antipolar Pbca Hf₀.₅Zr₀.₅O₂ (100) slab in vacuum (6 cation layers), indices based on a 10.0 × 5.2 × 5.1 Å unit cell, layered Hf/Zr ordering, 2 adsorbed NH₃ per face, 27 Å² surface cell by r²SCAN+rVV10 (remark: not checked against measurements) -> surface energy (mean of both faces, relative to the crystal and free NH3 at 0 K) 0.5 J/m², energy relative to the bulk monoclinic (P21/c) phase and free NH3 at 0 K 166.2 meV per cation, energy of the crystal that it was cut from relative to the bulk monoclinic (P21/c) phase 21.6 meV per cation